formula; symmetry; method; density of states at the Fermi energy [per eV per atom]
Co₉Ge₄B₂; I4̄2m, tetragonal; r²SCAN; 0.40
Zr₂Cu₂Ga; P4/mbm, tetragonal; r²SCAN; 0.64
AgBiSn2Te4; P2/m; r2SCAN+rVV10; 0.12
YAg2Sn3Se6; C2/m; r2SCAN+rVV10; 0.31
Ba₆Au₅Bi; Immm, orthorhombic; r²SCAN; 0.73
Zr₆Zn₂In; Immm, orthorhombic; r²SCAN; 0.86
BaIrAsF; P4/nmm, tetragonal; r²SCAN; 0.33
Ca2Cu2SbP; P-6m2; r²SCAN; 0.073
LaMnRuAs₂; I4̄m2, tetragonal; r²SCAN; 0.45
Tl3InNp2S6; C2/m; r2SCAN+rVV10; 0.027
Zr₄Ir₂In₅; P2/m, monoclinic; r²SCAN; 0.36
Sc₃Mg₃Pt₂Au; P6̄2m, hexagonal; r²SCAN; 0.84
UNpGa; P1̄, triclinic; r²SCAN; 1.21
Zr₂Ag₂Al; Cmmm, orthorhombic; r²SCAN; 0.53
YScPd₄Sn₂; R3̄m, rhombohedral; r²SCAN; 0.46
Laves phase RbBi₂; -; r2SCAN+rVV10; 0.40
Ag₂Ga₃Al; C2/m, monoclinic; r²SCAN; 0.25
CeCuCd; P6̄2m, hexagonal; r²SCAN; 0.94
Ca₈Rh₂Ir; Cm, monoclinic; r²SCAN; 0.47
Sr₃Pd₃In; Cmcm, orthorhombic; r²SCAN; 0.52
Ti₃PdZn₂; Pmmm, orthorhombic; r²SCAN; 0.63
ScCo2Zn10; Cmcm; r²SCAN; 0.52
Ca₂Pt₂Sb; C2/c, monoclinic; r²SCAN; 0.39
Ni₆RhGe; C2/m, monoclinic; r²SCAN; 1.05